1. OH-terminated α-cristobalite SiO2(101), 4.9 single SiOH/nm², reaction O-Ru(C5H5)(CO)2* + H2O → O-Ru(OH)(CO)2* + CpH (co-reactant's ligand exchange; following O-H* + RuCpEt(CO)2 → O-Ru(C5H5)(CO)2* + C2H6; the grafted Ru is bonded to one O of the surface), surface supercell of 1.63 nm²: r2SCAN+rVV10 (remark: not checked against measurements) E_ads of the unreacted molecule (negative = bound) -0.74 eV, reaction energy with both reactants and products at infinite separation 2.39 eV, energy of the separated products relative to the separated reactants, at the best site found 1.51 eV, E(adsorbed products) − E(separated reactants), before desorption 0.56 eV, product desorption energy 1.83 eV
2. bare ruthenium(0001), reaction OctSH → C8H17S* + H* (by C-H scission; OctSH = 1-octanethiol), 1.57 nm² supercell, gas pressure 10 Pa: transition-state theory on optB88-vdW//r2SCAN+rVV10 (remark: r2SCAN+rVV10 missed its lab check on sticking probabilities; crowded by its periodic images; with estimated vibrations) log10 of the rate constant from the adsorbed state in s⁻¹ at 250 °C 5.4
3. reduced-density amorphous InGaZnO4 (ρ = 5.24 g cm⁻³), 10 non-hydroxyl O atoms (those within 4 Å of the defect) at interstitial H (charge -1; as a hydroxyl; nearest metals Ga at 2.4 Å, Zn at 2.5 Å, Zn at 2.5 Å, In at 2.6 Å and In at 3.1 Å): r2SCAN meta-GGA (remark: not checked against measurements; a learned potential made the glass; metals trap two of the electrons, and in HSE06 such forms are almost never as stable as charge +1; includes a lasting rearrangement of the glass; without the cell's charged background, about 0.2 eV higher per unit of positive charge) mean O 1s binding energy shift in the initial-state approximation, relative to the same atoms without the defect -0.30 eV
4. H-covered Si(100)-p(2×1) with all dimers doubly occupied (one H per dimer Si), C atom (in C5H9O2; bonded to H, O and 2 C) of reacted acetylacetone (enol) (turned into C5H9O2 (with H from the slab, on Si)), coverage = 0.85/nm2: PBEsol ΔSCF on r2SCAN+rVV10 geometries (remark: not checked against measurements; other products may be lower) C 1s core-level shift relative to C bonded to O and 2 C in gas-phase Hacac (heavy-atom neighbors at 1.25, 1.43 and 1.50 Å) -1.91 eV